At the r2SCAN+U level, triclinic CuWO4 (P-1) shows a shear modulus G of 58 GPa and an E of 151 GPa.
According to r2SCAN meta-GGA, Sc6SbSe5 (C2/m) has a shear modulus G of 44 GPa and an E of 112 GPa.
According to r2SCAN meta-GGA, Cu2MgSiSe4 (Pmn2_1) has a shear modulus G of 26 GPa and an E of 68 GPa.
According to r2SCAN meta-GGA, beta-Rh2As has a shear modulus G of 44 GPa and an E of 123 GPa.
At the r2SCAN+rVV10 level, L21 Ni2HfGa shows a shear modulus G of 41 GPa and an E of 116 GPa.
According to r2SCAN+rVV10, CoPSe (Pbca) has a shear modulus G of 116 GPa and an E of 275 GPa.
At the r2SCAN meta-GGA level, Pd4GaSi (Pnma) shows a shear modulus G of 44 GPa and an E of 121 GPa.
At the r2SCAN+rVV10 level, LiPmSb2 (P4/nmm) shows a shear modulus G of 34 GPa and an E of 85 GPa.
According to r2SCAN meta-GGA, AgCdVO4 (Pnma) has a shear modulus G of 32 GPa and an E of 86 GPa.
According to r2SCAN+rVV10, HgCd2Se2S (Imm2) has a shear modulus G of 14 GPa and an E of 39 GPa.
At the r2SCAN meta-GGA level, Sr2PdSn6 (P-3m1) shows a shear modulus G of 21 GPa and an E of 55 GPa.
At the r2SCAN+rVV10 level, LaOs4Sb12 (Im-3) shows a shear modulus G of 63 GPa and an E of 161 GPa.
According to r2SCAN meta-GGA, RbPd2Te3 (R-3m) has a shear modulus G of 11 GPa and an E of 29 GPa.
According to r2SCAN+rVV10, CsLaCdSe3 (Cmcm) has a shear modulus G of 15 GPa and an E of 36 GPa.
At the r2SCAN meta-GGA level, Mg4Ag5In (R-3m) shows a shear modulus G of 30 GPa and an E of 79 GPa.
At the r2SCAN+rVV10 level, Hg4MnTe4Se (I-4) shows a shear modulus G of 13 GPa and an E of 35 GPa.
At the r2SCAN meta-GGA level, PrMg6Si2 (P4/mmm) shows a shear modulus G of 35 GPa and an E of 87 GPa.
According to r2SCAN meta-GGA, YFe2GaC (Cmcm) has a shear modulus G of 57 GPa and an E of 148 GPa.
According to r2SCAN meta-GGA, Ca2MgIn8 (P4/mmm) has a shear modulus G of 16 GPa and an E of 43 GPa.
According to r2SCAN meta-GGA, Ba2Y(BO3)2Cl (P2_1/m) has a shear modulus G of 32 GPa and an E of 85 GPa.
According to r2SCAN+rVV10, Pb4Sn11MoTe16 (I4/mmm) has a shear modulus G of 24 GPa and an E of 59 GPa.
According to r2SCAN meta-GGA, IrPt8Ga7Sn8 (F-43m) has a shear modulus G of 21 GPa and an E of 60 GPa.
At the r2SCAN meta-GGA level, Sc3SbS (C2/c) shows a shear modulus G of 42 GPa and an E of 106 GPa.
According to r2SCAN meta-GGA, LaAg (Pnma) has a shear modulus G of 15 GPa and an E of 41 GPa.